Compound & Space group & System & Theory & Result \\
\hline
NaW4O8 & I4/m & - & r2SCAN & V/N 11.2 Å³ per atom \\
Zr5Sn3Si & P63/mcm & - & a learned potential, at 300 K with vibrations, on a structure that the potential relaxed and DFT didn't & volume at 300 K from a machine-learned potential including vibrational effects 20.91 Å³ per atom \\
CsScSn & P63/mmc & - & r2SCAN & total magnetic moment per atom 0.00 μ_B/atom \\
Li2TiGe2B2O10 & C2 & - & r2SCAN & enthalpy of formation -2.38 eV per atom \\
TiVN2 & P63/mmc & - & r2SCAN & total magnetic moment per atom 0.00 μ_B/atom \\
LiCo2Ge & Fm-3m & compare: mixture & LDA against the same mixture & formation energy with respect to competing phases (LDA) -30 meV/atom \\
Cs2CdZrSe4 & Fddd & - & r2SCAN & enthalpy of formation -1.39 eV per atom \\
ScNi2Al5 & I4/mmm & - & r2SCAN & total magnetic moment per atom 0.00 μ_B/atom \\